DFT results

gaseous Ru(OH)2, name: dihydroxoruthenium; ωB97M-V//ωB97X-D3(BJ); Ru(4d) character of the hole left by vertical ionisation: 46 %; Ru(5s) character of the hole left by vertical ionisation: 28 %; O(2p) character of the hole left by vertical ionisation: 22 %; root-mean-square (RMS) radius of the orbital from which the electron is removed in vertical ionization: 1.5 Å
gaseous Ru(EtCp)Me, name: (ethylcyclopentadienyl)(methyl)ruthenium; ωB97M-V//ωB97X-D3(BJ); Ru(4d) character of the hole left by vertical ionisation: 79 %; C(2p) character of the hole left by vertical ionisation: 19 %; root-mean-square (RMS) radius of the orbital from which the electron is removed in vertical ionization: 1.4 Å
gaseous RuF2Cl2, name: dichlorodifluororuthenium; ωB97M-V//ωB97X-D3(BJ) (remark: a ground state's spin is unsure); Ru(4d) character of the hole left by vertical ionisation: 59 %; Cl(3p) character of the hole left by vertical ionisation: 37 %; root-mean-square (RMS) radius of the orbital from which the electron is removed in vertical ionization: 1.6 Å
gaseous RuCp(CO), name: carbonyl(cyclopentadienyl)ruthenium; ωB97M-V//ωB97X-D3(BJ); Ru(4d) character of the hole left by vertical ionisation: 52 %; C(2p) character of the hole left by vertical ionisation: 41 %; O(2p) character of the hole left by vertical ionisation: 4 %; root-mean-square (RMS) radius of the orbital from which the electron is removed in vertical ionization: 1.8 Å
gaseous Ru(MeCp)H, name: hydrido(methylcyclopentadienyl)ruthenium; ωB97M-V//ωB97X-D3(BJ); Ru(4d) character of the hole left by vertical ionisation: 78 %; C(2p) character of the hole left by vertical ionisation: 13 %; H(1s) character of the hole left by vertical ionisation: 6 %; root-mean-square (RMS) radius of the orbital from which the electron is removed in vertical ionization: 1.4 Å
gaseous RuCpCl(CO)2, name: dicarbonylchloro(cyclopentadienyl)ruthenium; ωB97M-V//ωB97X-D3(BJ); Ru(4d) character of the hole left by vertical ionisation: 48 %; Cl(3p) character of the hole left by vertical ionisation: 32 %; C(2p) character of the hole left by vertical ionisation: 15 %; root-mean-square (RMS) radius of the orbital from which the electron is removed in vertical ionization: 1.8 Å
gaseous RuF(CO)4, name: tetracarbonylfluororuthenium; ωB97M-V//ωB97X-D3(BJ); Ru(4d) character of the hole left by vertical ionisation: 45 %; C(2p) character of the hole left by vertical ionisation: 20 %; C(2s) character of the hole left by vertical ionisation: 14 %; O(2p) character of the hole left by vertical ionisation: 9 %; F(2p) character of the hole left by vertical ionisation: 5 %; hole-orbital weight outside the occupied free-atom shells (vertical ionization): 5 %